DFT results

With r²SCAN, we obtain for C diffusion along the Σ11 (113)[1-10] symmetric tilt grain boundary in fcc Au (remark: this method missed its lab check) a migration activation energy E_m of the C interstitial along [1-10] of 0.60 eV and a migration activation energy E_m of the C interstitial along [33-2] of 0.79 eV.

Calculations on in-plane C diffusion in the Σ5 (210)/[001] symmetric tilt GB of BCC W with r²SCAN (remark: this method missed its lab check; may depend on the cell's width) yield a migration activation energy E_m of the C interstitial along [001] of 1.13 eV.